DFT results

Compound; Symmetry; Case; Method; Remark; Result
La-Pb compound La5Pb3; P63/mcm, #193; (10-10) facet, Pb termination above La; r2SCAN; -; Pb surface-atom displacement along the outward normal, referenced to the slab center -0.08 Å
C8H10Cl2MnN4O2 (100); C2/c, #15; H termination above C, from the bulk band edges; HSE06; -; CBM depth below vacuum 2.57 eV
Sr2GdO4; Pbam; -; r2SCAN; -; magnetization M 0.86 μB per atom
magnesium zinc telluride (MgZnTe2); P-4m2, #115; Te vacancy, in the growth that favours it most; r2SCAN+rVV10 with HSE06 band edges; further charges may be stable; "formation energy E_f of the defect with charge +2 for a Fermi level at the top of the valence band 0.17 eV; formation energy E_f of the defect with charge +1 for a Fermi level at the top of the valence band 1.45 eV; formation energy E_f of the defect with charge 0 for a Fermi level at the top of the valence band 2.49 eV; formation energy E_f of the defect with charge -1 for a Fermi level at the top of the valence band 4.70 eV; formation energy E_f of the defect with charge -2 for a Fermi level at the top of the valence band 6.77 eV; formation energy E_f of the defect with charge -3 for a Fermi level at the top of the valence band 9.95 eV"
PdIrTeO6; P-31c; neutral Te vacancy, Te-rich; r2SCAN; -; "defect formation energy without geometry optimisation 7.17 eV; change in net magnetic moment -5.9 μ_B"
InGeSe3; P-31m, #162; neutral Ge vacancy, Ge-rich; r2SCAN+rVV10; -; change in net magnetic moment 0.0 μ_B
orthorhombic VInO4; -; Mo substitutional on vanadium; DD-RSH-CAM; further charges may be stable; "E(+1/0) - E_VBM 4.71 eV; E_CBM - E(+1/0) 1.67 eV"
ZnBeGe2As4; I-4, #82; Al substitutional on Ge, site 2b at 0 0 0.5, in the growth that favours it most; r2SCAN with HSE06 band edges; -; energy of defect formation with the Fermi level at the gap centre -0.21 eV
erbium vanadium oxide (ErVO4); I41/amd, #141; (101) facet, Er termination above 2 O; r2SCAN; 4f levels left out; "energy of occupied surface states above the valence band maximum 0.23 eV; mean in-plane tensile surface stress -0.2 N/m"
NiGeO3 (201); Pmma, #51; O termination above O and O; r2SCAN+U; -; O surface-atom displacement along the outward normal, referenced to the slab center -0.17 Å
aluminum titanium oxide (Al4TiO8); C2/m, #12; native O interstitial, in the growth that favours it most; r2SCAN with HSE06 band edges; -; "formation energy E_f of the defect with charge +2 for a Fermi level at the top of the valence band 1.08 eV; formation energy E_f of the defect with charge +1 for a Fermi level at the top of the valence band 1.85 eV; formation energy E_f of the defect with charge 0 for a Fermi level at the top of the valence band 3.42 eV; formation energy E_f of the defect with charge -1 for a Fermi level at the top of the valence band 6.13 eV; formation energy E_f of the defect with charge -2 for a Fermi level at the top of the valence band 8.27 eV"
beryllium oxide (BeO); -; O-vacancy-assisted migration of O-site N, wurtzite, charge state -1; CCSD(T) embedded in RPA+; "At the highest saddle the closed shell isn't the lowest electronic state; A doubles amplitude reaches 0.18, so one determinant may be a poor start; this method missed its lab check"; hopping barrier within the (0 0 1) plane 5.42 eV